1. gaseous IrOBr, name: bromooxoiridium: binary-encounter-Bethe (BEB) theory on Hartree-Fock orbitals with an ωB97M-V threshold (remark: not checked against measurements; Hartree-Fock's electronic state may differ from DFT's) total electron impact ionisation cross-section at 10 eV 0.00953 Å², total electron impact ionisation cross-section at 12 eV 0.277 Å², total electron impact ionisation cross-section at 15 eV 1.38 Å², total electron impact ionisation cross-section at 20 eV 3.59 Å², total electron impact ionisation cross-section at 30 eV 6.64 Å², total electron impact ionisation cross-section at 50 eV 9.15 Å²
2. F-precovered Ir(111) (13.6 F per nm²) with adsorbed H2O, cell cross-section 1.03 nm^2: rev-vdW-DF2 shortest O–Ir bond length between adsorbate and surface 2.08 Å, length of the O–H bond in the adsorbed state 1.00 Å
3. hydroxylated monoclinic ZrO2 (-111) facet with 4.5 μ-OH groups per nm², Xe atom (no bond to the surface) of reacted XeF2 (split into Xe (with no bond to the surface) and 2 × F (on Zr)), areal coverage of 0.75 per square nanometer: r²SCAN ΔSCF on r²SCAN+rVV10 geometries (remark: its lab check passed, but had no case like this; other products may be lower) BE(Xe 3d5/2) relative to E_vac of the surface prior to adsorption (single-line experimental calibration) 675.11 eV
4. Ge,Ti-codoped polar orthorhombic Hf0.5Zr0.5O2 (Pca2₁) with 6.25% Ge and 6.25% Ti on the cation sites, fully relaxed, single Hf14Zr14Ge2Ti2O64 SQS: r²SCAN+rVV10 CN_eff(Ti) 5.7, average bond length of Ti 1.993 Å, CN_eff(O) 3.2, average bond length of O 2.097 Å
5. dissociation of adsorbed CH3CH(CH)NCHCNC(CH2)CH2 into adsorbed CH3CH(C)NCHCNC(CH2)CH2 and H on Ni(111): harmonic transition-state theory on RPBE//rev-vdW-DF2 log10(k_f/s⁻¹) at 200 °C 8.1, log10(k_f/s⁻¹) at 300 °C 9.0, log10(k_f/s⁻¹) at 400 °C 9.6, log10 of the site-normalized backward rate constant in s⁻¹ at unit coverages, 300 °C 7.0
6. polar dissociation of an isolated RhF(CO)2 molecule to Rh(CO)2⁺ and F⁻ by electron impact: ωB97M-V//ωB97X-D3(BJ) (remark: not checked against measurements; a ground state's spin is unsure) thermodynamic energy threshold E_thr at 0 K 8.71 eV
7. gas-phase ion-pair formation e⁻ + Rh(PMe3) → Rh⁻ + PMe3⁺ + e⁻: CCSD(T)//ωB97X-D3(BJ) (remark: not checked against measurements; an atom's spin-orbit lowering may be too small) thermodynamic energy threshold E_thr at 0 K 8.97 eV
8. an isolated pair of neutral Cr and Bi atoms, lowest electronic state found, spin-unrestricted: scalar-relativistic CCSD(T) (remark: unlike r2SCAN's) number of unpaired electrons (n_α − n_β) at r = 1.5 Å 3, number of unpaired electrons (n_α − n_β) at r = 1.6 Å 3
9. wurtzite Al0.67Sc0.33N with Ge on 6.25% of the cation sites and compensating vacancies on 2.08% of the cation sites, stress-free, one quasi-random Al28Sc16Ge3N48 cell: DFT (PBEsol) (remark: the same calculation in r2SCAN+rVV10 missed its lab check) ε_∞,⊥ 5.51, ε_∞,∥ 5.79
10. adsorbate-free CoSi2(111) cut to expose an intact Si-Co-Si sandwich layer, S atom (bonded to 2 C, and to Co of the surface) of intact adsorbed thiophene, areal coverage of 0.91 per square nanometer: RPBE ΔSCF on r²SCAN+rVV10 geometries (remark: not checked against measurements) core-level S 2p3/2 binding-energy shift (relative to S bonded to 2 C in gaseous thiophene, after adding the adsorbate-free surface's work function) -1.22 eV
11. hydrogen-covered Si(001)-(2×1) surface, apart from the reaction site, with one arsenic atom directly underneath that site, reaction SiHCl3(g) → SiHCl2* + Cl* (dissociative adsorption) at the two atoms of one dimer (bare Si and bare Si), periodic surface cell, 2.36 nm²: RPBE//r²SCAN+rVV10 (remark: not checked against measurements) precursor-state adsorption energy before reaction (negative = bound) 0.27 eV, product energy referenced to the separated reactants -0.74 eV
12. elementary step Mo(NH2)(HF)F5* → Mo(NH2)F5* + HF* on the Mo/N termination of β-Mo2N(001): r²SCAN+rVV10//rev-vdW-DF2 (remark: the same calculation in rev-vdW-DF2 missed its lab check; may include the slab's own magnetism) E_a from the adsorbed reactant 0.31 eV
13. the gas-phase reaction Sc(NMe2)3 → Sc(NMe2)2 + NMe2: PBE0-D3(BJ) reactant Sc-N distance to the leaving group 2.004 Å, total Wiberg-Mayer bond order to the leaving ligand 0.87, relaxed force constant of the bond that breaks 248 N/m, net charge on the dissociating ligand in the undissociated reactant from Bader analysis -0.66 e, electronic bond dissociation energy without fragment relaxation 363 kJ/mol
14. pristine RuAl (110) facet, surface Ru atom (bonded to 6 Al and 4 Ru, and to C and S of the adsorbate; 0.2 Å above the adsorbate-free surface's top heavy atom) beside reacted thiophene (rearranged), areal coverage of 1.00 per square nanometer: PBEsol ΔSCF on r²SCAN+rVV10 geometries (remark: its lab check passed, but had no case like this; its calibration, in a metal, may not carry over; other products may be lower) BE(Ru 3d5/2) relative to the Fermi edge with single-line experimental calibration 279.28 eV
15. bare Pt(111), reaction MoCl5 → MoCl4* + Cl* at a full inhibitor layer of (dimethylamino)trimethylsilane (bound by SiMe3(NMe2) → SiC5H14N* + ½ H2; 1.8 per nm²), 1.67 nm² cell, gas at 10 Pa: transition-state theory on optB88-vdW//r²SCAN+rVV10 (remark: not checked against measurements; an unconfirmed saddle; its electronic state is in doubt; the inhibitors move aside, over an unknown barrier; the product can fall back, so it assumes a further step that takes 1 s; with estimated vibrations) log₁₀ of the net reaction rate per surface site (s⁻¹) at 250 °C, side reactions ignored 0.7, log₁₀ of the net reaction rate per surface site (s⁻¹) at 400 °C, side reactions ignored -1.8, log₁₀ of the net reaction rate per surface site (s⁻¹) at 550 °C, side reactions ignored -3.9
16. reactant complex (RC) for MoCl5 + CH3CH(CH3)OH → Mo(CH3CH(CH3)O)Cl4 + HCl (protolysis, gas phase), in the doublet electronic state: r²SCAN-D4//ωB97X-D3(BJ) (remark: not checked against measurements) relative enthalpy ΔH at 298 K (isolated reactants taken as zero) -74.2 kJ/mol
17. wurtzite ZnO with Be on 25% of the cation sites, (0001) film at -1% biaxial strain, one quasi-random Zn36Be12O48 cell: DFT (LDA) (remark: the same calculation in r2SCAN+rVV10 missed its lab check) ε_∞,⊥ 4.19, ε_∞,∥ 4.32
18. gas-phase reaction SiCl2(SMe2) → SiCl2 + Me2S: a collision-limit estimate on CCSD(T)//PBE0-D3(BJ) (remark: not checked against measurements) upper bound on log10(k∞/s⁻¹) at 200 °C 10.5, upper bound on log10(k∞/s⁻¹) at 300 °C 11.7, upper bound on log10(k∞/s⁻¹) at 400 °C 12.6
19. beta-Si3N4 (P63/m), Ge on Si's site next to a vacancy of Si, charge -1, spin 1/2, about C1 symmetry, nucleus: N with 1 N at 1.48 Å, 1 Si at 1.76 Å and 1 Ge at 1.80 Å, part of the defect, 4.04 Å from the atom with the most spin: DD-PBE0 on HSE06 geometries (remark: the sign means little, as η is near 1) ¹⁴N quadrupole coupling constant e²qQ/h -6.86 MHz
20. the gas-phase reaction CH3CH(CH3)NCCH2 → CH3CHCH2 + CH2CNH: ωB97M-V ν‡ (magnitude of the imaginary frequency) 1374 cm^-1, C-H bond length in the transition state (breaking bond) 1.267 Å, C-N bond length in the transition state (breaking bond) 2.319 Å, forming N-H bond distance at the TS 1.493 Å
21. CuAl (C2/m), 0.2 at% Al above stoichiometry, axes chosen so that β = 125°: PBEsol + dilute-defect thermodynamics (remark: the same calculation in r2SCAN missed its lab check on diffusion in compounds; a lower path may exist) total effective activation energy Q_c for diffusion parallel to the c axis by the Al antisite/vacancy defect pair at 300 °C, sum of formation and migration terms 1.37 eV, total effective activation energy Q_c for diffusion parallel to the c axis by the Cu antisite/vacancy defect pair at 300 °C, sum of formation and migration terms 3.78 eV
22. SiO2(101) surface (α-cristobalite) bearing 4.9 OH/nm² as single silanols, reaction O-Ru(C5H5)(CO)2* + H2O → O-Ru(OH)(CO)2* + CpH (co-reactant's ligand exchange; following O-H* + RuCpEt(CO)2 → O-Ru(C5H5)(CO)2* + C2H6; the grafted Ru is bonded to one O of the surface), periodic surface cell, 1.63 nm²: transition-state theory on HSE06-D3(BJ)//r²SCAN+rVV10 (remark: r2SCAN+rVV10 missed its lab check on barriers; the products lie above the transition state) log10 of the gas-surface reaction rate in s⁻¹ per free site at a reactant gas pressure of 1 Torr and 100 °C -14.5, log10 of the gas-surface reaction rate in s⁻¹ per free site at a reactant gas pressure of 1 Torr and 200 °C -11.0, log10 of the gas-surface reaction rate in s⁻¹ per free site at a reactant gas pressure of 1 Torr and 300 °C -8.7, log10 of the gas-surface reaction rate in s⁻¹ per free site at a reactant gas pressure of 1 Torr and 400 °C -7.1, base-10 logarithm of the rate constant (s⁻¹) at 100 °C, with the adsorbed state as the initial state -11.2, base-10 logarithm of the rate constant (s⁻¹) at 200 °C, with the adsorbed state as the initial state -6.1
23. gaseous SiCpF3, name: (cyclopentadienyl)trifluorosilane: ωB97M-V//ωB97X-D3(BJ) (remark: not checked against measurements; the ion is at best metastable) EA (adiabatic) -0.33 eV, vertical electron detachment energy of the anion 2.03 eV
24. Ge, Ar_i, in the most stable geometry along its diffusion pathway: DFT (PBEsol) (remark: the same calculation in r2SCAN missed its lab check) triply degenerate eigenvalue of the elastic dipole tensor (q = 0, > 0 for dilatation of the crystal) 12.1 eV